{"formula": "the reaction Ir(Me-amd)(CO)2* → Ir(Me-amd)(CO)* + CO* on Ir(111) precovered with 7.4 Si per nm²", "case": "1.61 nm² cell, Me-amd: N,N'-dimethylacetamidinate", "xc": "optB88-vdW//rev-vdW-DF2", "remark": "the same calculation in rev-vdW-DF2 missed its lab check on clean surfaces' barriers; the surface itself rearranges; the barrier may be far too high, as the path may not begin at the reactant's lowest pose", "barrier height from the adsorbed reactant to the transition state [eV]": 1.88}